Co–CO bond cleavage in adsorbed Co(CO), giving Co* + CO*, on Co/Si-terminated CoSi(100) by harmonic transition-state theory on RPBE//rev-vdW-DF2 (remark: no saddle, as the path falls straight to the products) -> log10 of the forward rate constant in s⁻¹ at 200 °C 7.2, log10 of the forward rate constant in s⁻¹ at 300 °C 8.1, log10 of the forward rate constant in s⁻¹ at 400 °C 8.7, log10 of the backward rate constant in site⁻¹ s⁻¹ at 300 °C and unit coverages 8.0
bare Mo(110), reaction HfCl4 → HfCl3* + Cl* at a full inhibitor layer of butylphosphonic acid (bound by BuPO3H2 → PC4H10O3* + ½ H2; 5.9 per nm²), less one molecule per cell,, 1.54 nm² cell by rev-vdW-DF2//r2SCAN+rVV10 (remark: not checked against measurements; the reference layer relaxed to a lower form) -> ΔE_rxn (separated reactants → adsorbed products) 1.46 eV
Ti substituting for Si at the coincidence interface of C54 TiSi2(001) with bcc Ta(110), one antisite atom per 1.18 nm², matched at 6:15 surface cells, rotated by 10.7°, Ta strained by 1.6% and 0.2%, with a the shortest axis and c the longest by DFT-PBEsol (remark: the same calculation in r2SCAN missed its lab check; an idealized interface, with no sites tried inside the Ta; the conductor would break within itself first) -> change in work of separation per antisite atom from the Rice–Wang model, antisite on the TiSi2 fracture surface, negative for embrittlement 0.13 eV
amorphous InGaZnO4 (cooled at 3 K/ps), Ga atom (bonded to 4 O; 3.41 Å from the defect) at interstitial H (charge -1; as H on metal; nearest metals Ga at 1.6 Å, Zn at 2.0 Å, Zn at 2.4 Å, Ga at 3.1 Å and Zn at 3.1 Å) by LAK on r2SCAN geometries (remark: such values missed their lab check; a learned potential made the glass; usually not the lowest form at this charge) -> quadrupole interaction constant C_Q of the ⁷¹Ga nucleus -14.0 MHz
non-crystalline In–Ga–Zn oxide with [In]:[Ga]:[Zn] = 3:1:1, O atom (bonded to 3 In; 3.20 Å from the defect) at interstitial H (charge -1; as a hydroxyl; nearest metals Ga at 2.3 Å, In at 2.5 Å, In at 2.5 Å, In at 2.8 Å and Ga at 2.9 Å) by DFT (r2SCAN) (remark: not checked against measurements; a learned potential made the glass; it may ionize in a larger cell; metals trap two of the electrons, and in HSE06 such forms are almost never as stable as charge +1; includes a lasting rearrangement of the glass; without the cell's charged background, about 0.2 eV higher per unit of positive charge; with the core hole its sign may differ) -> O 1s binding energy shift without final-state effects, relative to the O average in the defect-free film -0.29 eV, initial-state oxygen 1s core-electron binding energy minus that of the same atom without the defect 0.12 eV
NaTl-type AlLi by RPBE + Boltzmann transport with electron-phonon scattering (remark: the same calculation in r2SCAN missed its lab check) -> ρph(295 K) 35.4 uOhm cm, carrier mean free path of the electrons at 295 K, as the ρλ product over the electron-phonon resistivity 9.04 nm
4H-SiC (P63mc), interstitial Au, net spin 0 μB at charge +1 and 1 μB at charge 0, in a metastable form at charge +1 by HISS (remark: one charge is never the lowest (negative U)) -> ΔQ (+1/0) 3.61 amu^½ Å, maximum ionic displacement between the +1 and 0 charge states 0.28 Å
WS2 (2H polytype, P63/mmc) containing 3.7×10²⁰ P atoms per cm³ on 1% of its S lattice sites, bulk layered host at its undoped r2SCAN+rVV10 lattice constants, regularly spaced neutral dopants, without spin-orbit effects by r2SCAN on r2SCAN+rVV10 geometries (remark: the same calculation in HSE06 missed its lab check) -> optical effective mass of holes m*_opt 0.742 m_e, unscreened plasma frequency 0.827 eV
β-Si3N4 (P63/m, No. 176), N_{i}, charge -2, spin 1/2, about C1 symmetry, nucleus: Si with 5 N at 1.76 to 1.86 Å, 1.76 Å from the atom with the most spin by r2SCAN on HSE06 geometries (remark: this charge is never the stable one; the isotropic part lacks core polarization) -> ²⁹Si isotropic hyperfine coupling constant 26.9 MHz, anisotropic HF interaction constant b for ²⁹Si (defined by A∥ = a + 2b) -0.67 MHz
Al2O3 on Si(001), Si atom (bonded to 1 H at 1.48 Å, 1 O at 1.66 Å and 2 Si at 2.33 Å; 0.7 Å into the Si from the interface) in a stack by HSE06 ΔSCF (remark: atoms' shifts narrowly missed their lab check; one small model of the interface; the frozen core made Si's shifts 12% too large in test molecules) -> ΔBE(Si 2p) vs. the mean in the Si interior 0.84 eV
bixbyite In2O3 (Ia-3), Mn on In's site, charge +1, spin 3/2, on the In site with 6 O at a mean 2.18 Å, about S6 symmetry, nucleus: In with 6 O at 2.11 to 2.22 Å, 3.82 Å from the atom with the most spin, mean of 6 alike by PBEsol on HSE06 geometries (remark: the isotropic part lacks core polarization) -> isotropic part of the ¹¹⁵In hyperfine interaction 11.8 MHz, ¹¹⁵In anisotropic HF coupling A_aniso (A∥ = A_iso + 2A_aniso) 0.54 MHz
R-stacked bilayer MoS2 halfway between the AbA BcB and AbA CaC stackings, under a normal load of 0.5 GPa, stacking sequence read from the bottom, uppercase = anion by rev-vdW-DF2 (remark: not checked against measurements; sensitive to the choice of valence shells) -> relative stacking enthalpy (AbA BcB set to zero) 19.35 meV per unit cell, d_int (distance between the layers' facing atomic planes) 3.077 Å
gaseous WF5(OEt)⁻, doublet, anion of: ethoxopentafluorotungsten by ωB97X-D3(BJ) -> shortest central atom–ligand distance d(W–F) 1.888 Å, maximum W–F distance (central atom to ligand) 1.943 Å, distance between the tungsten and oxygen atoms 1.870 Å, min ∠F-W-F 88 °, max. bond angle F-W-F 179 °, smallest angle subtended at tungsten by its fluorine and oxygen neighbours 86 °
amorphous SiO2 with 4.1 OH per nm², N atom (in C8H25MoN4; bonded to H, 2 C and Mo) of reacted Mo(NMe2)4 (turned into C8H25MoN4 (with H from the slab, on O)), coverage 0.69 per nm² by r2SCAN+rVV10 (remark: one small patch, and a learned potential made the glass; the surface is metastable, as it has a lower form; other products may be lower) -> N–H bond length 1.02 Å, N–C bond length 1.47 Å, N–Mo bond length 2.37 Å, height above the topmost non-hydrogen atom of the adsorbate-free surface -0.1 Å
HfZrO4 (Pc), N on O's site, polar orthorhombic phase, Hf and Zr in alternate (001) planes, charge +2, spin 1/2, on the O site with 2 Hf and 1 Zr at a mean 2.11 Å, about C1 symmetry, nucleus: N with 1 O at 1.38 Å, 1 Hf at 2.10 Å and 1 Zr at 2.22 Å, part of the defect and with the most spin by hybrid DFT (HSE06) -> Np↑ − Np↓ in the atom's PAW sphere 0.506 electrons
non-crystalline In–Ga–Zn oxide with [In]:[Ga]:[Zn] = 4:1:1, O atom (bonded to 4 In; 3.75 Å from the defect) at interstitial H (charge +1; as a hydroxyl; nearest metals In at 2.7 Å, In at 2.8 Å, In at 2.9 Å, In at 3.0 Å and In at 3.1 Å) by DFT (r2SCAN) (remark: such values missed their lab check; a learned potential made the glass; includes a lasting rearrangement of the glass) -> C_Q(¹⁷O) -2.13 MHz, EFG asymmetry parameter η 0.69
bcc W(110) / C54 TiSi2(001) junction, layers listed bottom to top, 11:4 surface-cell match, strain up to 1.7%, close-packed rows of each crystal rotated 12° from those of the previous one, a < b < c setting by PBEsol + Landauer transport (remark: the same calculation in r2SCAN missed its lab check on sharp joins of pure metals; an idealized interface) -> resistance-area product 1.95 fΩ m², ⟨R⟩ for electrons impinging from the bottom W lead 67.0 %, mean backscattering probability for electrons from the upper TiSi2 45.5 %, Landauer conductance divided by cross-sectional area 0.2891 ×10¹⁵ S/m²
amorphous In-Zn mixed oxide with a molar In-to-Zn ratio of 1:3, Zn atom (bonded to 4 O; to 5 O without the defect; 2.39 Å from the defect) at an O vacancy holding one H (charge -1; as H on metal; the missing O was bonded to 2 In and 2 Zn; nearest metals Zn at 1.8 Å, In at 2.0 Å, In at 2.3 Å, Zn at 2.4 Å and Zn at 3.3 Å) by DFT (r2SCAN) (remark: not checked against measurements; a learned potential made the glass; it may ionize in a larger cell; metals trap two of the electrons, and in HSE06 such forms are almost never as stable as charge +1; without the cell's charged background, about 0.2 eV higher per unit of positive charge; with the core hole its sign may differ) -> Zn 1s binding energy shift without final-state effects, relative to the Zn average in the defect-free film 0.19 eV, initial-state zinc 1s core-electron binding energy minus that of the same atom without the defect 0.48 eV
sinoite (Si2ON2), Cu_{i} by DD-RSH-CAM (remark: a lower state may be missing; the carriers may be the host's own; a further charge may be stable; this method missed its lab check) -> minimum stable charge state -1 e
Ru(OH)(ads) → Ru(ads) + OH(ads) on Ru(10-11) by rev-vdW-DF2 (remark: this method puts whole depositions too far uphill) -> reaction energy for separately adsorbed reactants and products 0.17 eV
D019 SnNi3 by RPBE (remark: not checked against measurements) -> G/A (ballistic) across (0001) 0.807 ×10¹⁵ S/m², G/A (ballistic) across (10-10) 0.417 ×10¹⁵ S/m², G/A (ballistic) across (11-20) 0.436 ×10¹⁵ S/m², G/A (ballistic) across (10-11) 0.648 ×10¹⁵ S/m², orientation-averaged ballistic conductance per unit area 0.565 ×10¹⁵ S/m²
reaction GaH(OH2)(g) + e⁻ → GaH⁻(g) + H2O⁺(g) + e⁻ by B2GP-PLYP-D3(BJ)//ωB97X-D3(BJ) (remark: not checked against measurements) -> thermodynamic energy threshold E_thr at 0 K 12.67 eV
rutile TiO2 with 2 Al for Ti and 1 O vacancy in 16 formula units, lowest arrangement found, (100) film at +2% biaxial strain, space group P1, the ideal rutile cell's axes by r2SCAN+rVV10 (remark: not checked against measurements; the rutile cell can't hold a distortion that may lower it; undoped rutile TiO2 comes out much too soft; includes local shifts around the defects) -> mean Ti polar displacement ⟨ua⟩ 0.036 Å, mean Ti polar displacement along the b axis 0.039 Å, mean Ti polar displacement ⟨uc⟩ 0.059 Å
gas-phase electron-impact dissociative ionization AuF + e⁻ → F⁺ + Au + 2e⁻ by CCSD(T)//ωB97X-D3(BJ) (remark: not checked against measurements) -> thermodynamic energy threshold E_thr at 0 K 20.32 eV